[LDA] cubic cadmium selenide in F-43m, (110) slab, 8.6 Å film: ionization potential = 5.90 eV [observed: CdSe (phase not stated): ionisation energy = 6.62 eV (single crystal, (110) face, 1x1 surface)]
[PBEsol] Ta2O5 (tantalum pentoxide), (010)-oriented slab, about 13 Å thick: ionization potential = 5.62 eV
[revPBE+D3] GaIn2PAs2 in I-4m2, (100) surface, 6.3 Å film: ionization potential = 4.89 eV
[PBE] Mg2CdHgTe4 in Cm, (010) surface, 7.0 Å film: ionization potential = 5.42 eV
[HSE06] wolframite-type manganese tungstate, (001) slab, 5.0 Å film: ionization potential = 7.32 eV
[PBE0@PBE] 2H-WSSe in P63mc, sheet, 1 layer (remark: doubtful): ionization potential = 5.61 eV
[r2SCAN] Hf2ZrS6, sheet: ionization potential = 6.64 eV
[PBE0@PBE] GaSb, (10-10) film, about 8 Å thick: ionization potential = 5.16 eV
[PBEsol] YAl2N3 (yttrium aluminum nitride) in Cmc21, (110) slab, 15.0 Å film: ionization potential = 3.80 eV
[WC] antifluorite magnesium germanide in Fm-3m, (111) slab, 11.0 Å film: ionization potential = 3.31 eV
[PBE] In2GaAs3 (indium gallium arsenide) in P3m1, (11-20) slab, 8.4 Å film: ionization potential = 4.93 eV
[HSE06@PBE] GeSiO4 in P21, (001) slab, 7.0 Å film: ionization potential = 9.49 eV
[PBEsol] BaAg2TiSe4 (barium silver titanium selenide) in I222, (001) slab, 8.4 Å film: ionization potential = 5.46 eV
[PBE] InGa2Al2As5 (indium gallium aluminum arsenide) in Cm, (010) slab, 6.2 Å film: ionization potential = 5.15 eV
[PBE] AlN, (10-10) film, about 8 Å thick, with B for the outermost Al: ionization potential = 6.45 eV
[HSE06@PBE] InGa5N6 (indium gallium nitride) in P31m, (10-10) slab, 4.9 Å film: ionization potential = 6.62 eV